The etch step (*O)2SiF2 + CF2(g) → (*O)SiF2-CF2-*O (CF2 inserting into the Si-O back bond; once the site has reacted with 1 HF) on amorphous SiO2 with 4.1 OH per nm² (at a site with one Si that starts bonded to F at 1.57, F at 1.58, O at 1.59 and O at 1.61 Å, whose 1.61 Å bond breaks, 1.45 nm² cell) was studied in transition-state theory on RPBE//r²SCAN+rVV10 (remark: r2SCAN+rVV10 missed its lab check on barriers; one patch of a glass that a learned potential made; one site of one small amorphous model; the surface is metastable, as it has a lower form), where its log base 10 of the number of barrier crossings per second per open site from the gas at 25 °C and 1 Torr equals -12.4, its log base 10 of the number of barrier crossings per second per open site from the gas at 250 °C and 1 Torr equals -6.7 and its log base 10 of the number of barrier crossings per second per open site from the gas at 600 °C and 1 Torr equals -3.5.